Simulation summary

| crystal | case | functional | remark | result |
|---|---|---|---|---|
| a-SiO2 functionalized with OH at 4.1 groups/nm² | C atom (in a molecule with no bond to the surface; bonded to H, 2 C and Ru; one of 10 alike) of intact adsorbed RuCp2, coverage 0.69 per nm² | r2SCAN+rVV10 | one small patch, and a learned potential made the glass; the surface is metastable, as it has a lower form | bond length C-H 1.08 Å; bond length C-C 1.43 Å; bond length C-Ru 2.18 Å; height above the adsorbate-free surface's top heavy atom 3.3 Å |
| Zr(NMe2)4 adsorbed on bare amorphous InGaZnO4 | coverage 0.86 per nm², intact | rev-vdW-DF2//r2SCAN+rVV10 | not checked against measurements; partly dissociated, with a bond stretched by over 18%; one small patch, and a learned potential made the glass | adsorption energy (negative if bound) -3.59 eV |